HSE run on baddeleyite (zirconium dioxide), Zr-site Co, charge -2, spin 3/2, about C1 symmetry, nucleus: Zr with 7 O at 1.97 to 2.34 Å, 3.85 Å from the atom with the most spin (remark: hardly checked against measurements for such a metal; the isotropic part is numerically unsure by about 3 MHz; the isotropic part lacks core polarization) finished: principal ⁹¹Zr hyperfine value (smallest in size) = -1.68 MHz, principal ⁹¹Zr hyperfine value (middle in size) = -1.84 MHz, principal ⁹¹Zr hyperfine value (largest in size) = -2.50 MHz